Calculated properties

interstitial fluorine in amorphous indium gallium zinc oxide (In:Ga:Zn = 1:1:2), fluoride when the charge is -1, F bridging Zn, Zn and In at 2.03, 2.14 and 2.20 Å respectively, Fermi level at the CB minimum, μ_F taken from ½F2 by DD-PBE0 (remark: a learned potential made the glass; not checked against measurements; one site in one model) -> formation energy in charge state -1 -4.28 eV
CH3N(CH2)CH3 adsorbate on Rh(111) by rev-vdW-DF2 (remark: this method missed its lab check) -> formation energy relative to CH4(g), NH3(g) and H2(g) 1.65 eV
CCHCHCHC/C54-TiSi2(131) (Si/Ti-terminated, axis convention a < b < c) by optB88-vdW//rev-vdW-DF2 (remark: the same calculation in rev-vdW-DF2 missed its lab check) -> ΔE_form (ref. CH4(g) and H2(g)) 4.90 eV
interstitial O2 molecule in a-InGaZnO of composition In:Ga:Zn = 4:2:3, void-edge site that at charge 0 holds end-on triplet O2, distal O not bonded to a metal, proximal O 2.58 Å from In, EF at the conduction band bottom, measured against gas-phase O2 by DD-PBE0 (remark: a learned potential made the glass; not checked against measurements, and a related check on crystals missed; without dispersion; one site in one model) -> formation energy in charge state 0 1.42 eV, formation energy in charge state -1 0.17 eV, formation energy in charge state -2 -0.87 eV
CH3CH2O(ads) on Br-precovered Mo(110) with an Br areal density of 5.3 × 10^14 cm⁻², slab cell with a surface area of 1.12 nm² by rev-vdW-DF2 (remark: this method missed its lab check on clean surfaces; the layer rearranges into a higher form than its reference, and a lower one may exist) -> formation energy relative to CH4(g), H2O(g) and H2(g) 0.28 eV, E_ads − E_ads(clean surface), positive if weaker 0.43 eV
O_i near the a-Al2O3/a-InGaZnO4 interface, 0.5 Å from interface 1 in a-InGaZnO4, bonded to 1 O for q = +2 and to 2 Ga + 1 Zn for q = -2, EF at the VBM of a-InGaZnO4, relative to O2 molecules by HISS (remark: one site in one model; includes a wider rearrangement of the stack; the defect moves or rebonds away from this site; not checked against measurements) -> defect formation energy in charge state -1 3.72 eV
Co(CH3C(O)CHC(CH2)O)(acac) adsorbed on Al/Co-terminated CoAl(110), acac: acetylacetonate by r2SCAN+rVV10//rev-vdW-DF2 (remark: the same calculation in rev-vdW-DF2 missed its lab check; the program warned about an electronic state; the slab's lower magnetic state isn't used) -> formation energy relative to Co(s), CH4(g), H2O(g) and H2(g) 9.68 eV
C2H5 adsorbed on Mo/N-terminated β-Mo2N(001) by optB88-vdW//rev-vdW-DF2 (remark: the same calculation in rev-vdW-DF2 missed its lab check) -> ΔE_form (ref. CH4(g) and H2(g)) 0.72 eV
Ta(HBr)(NH2)Br2 adsorbed on the nitrogen-terminated (10-11) face of epsilon-phase TaN by rev-vdW-DF2 (remark: this method missed its lab check; some starts fell apart, so it may be short-lived) -> formation energy relative to Ta(s), HBr(g), NH3(g) and H2(g) -5.67 eV
an O vacancy near the interface of amorphous Al2O3 on bixbyite In2O3(001), 0.0 Å into the bixbyite In2O3 from interface 1, at a site bonded to 1 Al + 2 In, Fermi level at the VBM of bixbyite In2O3, against O2 molecules by DFT-r2SCAN (remark: one site in one model; not checked against measurements) -> defect formation energy in charge state +1 3.26 eV
SiF3 adsorbed on CoSi(100) exposing both Co and Si atoms by RPBE//rev-vdW-DF2 (remark: the same calculation in rev-vdW-DF2 missed its lab check) -> formation energy relative to HF(g), SiH4(g) and H2(g) -4.05 eV
CH3NHC adsorbate on Ni(111) by optB88-vdW//rev-vdW-DF2 (remark: the same calculation in rev-vdW-DF2 missed its lab check) -> formation energy relative to CH4(g), NH3(g) and H2(g) 1.59 eV
interstitial oxygen in amorphous indium gallium zinc oxide (In:Ga:Zn = 1:3:6), at a site where it rests at charge 0 as a peroxide ion, with O bonded to Ga at 1.92 Å, Zn at 2.23 Å, and O bonded to Ga at 1.92 Å, Ga at 1.94 Å, Fermi level at the conduction band minimum, against ½O2 by HSE06 (relaxed in HSE06) (remark: a learned potential made the glass; not checked against measurements, and a related check on crystals missed; one site in one model; a lower form of another sort isn't counted) -> formation energy in charge state -1 0.41 eV
adsorbed CH3C(CH3)N on Si-terminated CoSi2(111) by rev-vdW-DF2 (remark: this method missed its lab check) -> formation energy relative to CH4(g), NH3(g) and H2(g) 1.82 eV
CH2 adsorbed on Al-terminated γ-TiAl(110) by RPBE//rev-vdW-DF2 (remark: the same calculation in rev-vdW-DF2 missed its lab check) -> ΔE_form (ref. CH4(g) and H2(g)) 1.02 eV
O vacancy in the near-interface region of amorphous SiO2 on a single MoS2 layer, SiO2 (amorphous), 1.8 Å in from interface 1, site with silicon coordination 2, μe at the valence band top of MoS2 (monolayer), energy referred to O2 molecules by HSE06+D3(BJ) (remark: one site in one model; not checked against measurements) -> defect formation energy in charge state 0 5.73 eV
CHCHCHC(CH)CHC adsorbate on Ru(0001) by rev-vdW-DF2 (remark: this method missed its lab check) -> ΔE_form (ref. CH4(g) and H2(g)) 5.84 eV
F on O's site in amorphous In2O3, at an O site originally bonded to In at 2.10 Å, In at 2.18 Å, In at 2.21 Å, In at 2.22 Å, Fermi level at the conduction band minimum, against ½F2 and ½O2 by HISS (remark: a learned potential made the glass; not checked against measurements; one site in one model) -> formation energy in charge state +1 -0.92 eV
CH2C(CH2)N adsorbed on the Al-terminated θ-CuAl2(001) surface by r2SCAN+rVV10//rev-vdW-DF2 (remark: the same calculation in rev-vdW-DF2 missed its lab check; the surface itself rearranges) -> formation energy relative to CH4(g), NH3(g) and H2(g) 2.04 eV
O vacancy near the interface of SiO2 on the (0001) and (000-1) faces of 4H-SiC, 2.6 Å into the amorphous SiO2 from interface 1, the Si face, (0001), of 4H-SiC against SiO2, at a site bonded to 2 Si, Fermi level at the VBM of 4H-SiC, against O2 molecules by DFT-r2SCAN (remark: one site in one model; not converged with the cell's size; not checked against measurements) -> defect formation energy in charge state +2 5.06 eV
O_i in a-Ga-Zn-O (Ga:Zn = 1:1), at a site where it rests at charge 0 as a peroxide ion, with O bonded to Ga at 1.94 Å, Zn at 2.05 Å, Zn at 2.06 Å, and O bonded to Zn at 1.95 Å, Zn at 2.33 Å, Zn at 2.41 Å, Fermi level at the conduction band minimum, against ½O2 by HISS (remark: a learned potential made the glass; not checked against measurements, and a related check on crystals missed; one site in one model) -> formation energy in charge state 0 1.00 eV, formation energy in charge state -2 -2.54 eV
CH3CH(O)CH2N(CH2)CH2 adsorbed on δ-Ni2Si(100) (b < a < c setting) with Ni termination by r2SCAN+rVV10//rev-vdW-DF2 (remark: the same calculation in rev-vdW-DF2 missed its lab check) -> formation energy relative to CH4(g), NH3(g), H2O(g) and H2(g) 4.14 eV
chlorine-on-oxygen substitutional defect in InGaZnO4 (amorphous, 270 K/ps cooling), O site originally coordinated by two Ga (1.82, 1.84 Å) and one In (2.31 Å), Fermi level at the CBM, referenced to ½Cl2 and ½O2 by DFT-r2SCAN (remark: a learned potential made the glass; not checked against measurements; one site in one model; may include the glass's own relaxation; includes a lasting rearrangement of the glass) -> formation energy in charge state -1 3.17 eV
one added water molecule (whole or as two hydroxyls) in amorphous Ga-Zn oxide (Ga:Zn = 1:2), at a site beside a void where it rests at charge 0 as two hydroxyls, with O bonded to Ga at 1.87 Å, Zn at 1.98 Å, and O bonded to Zn at 1.95 Å, Zn at 2.03 Å, Zn at 2.05 Å, Fermi level at the conduction band minimum, against water vapour by DFT-r2SCAN (remark: a learned potential made the glass; not checked against measurements, and a related check on crystals missed; without dispersion; one site in one model; includes a lasting rearrangement of the glass) -> formation energy in charge state 0 -2.00 eV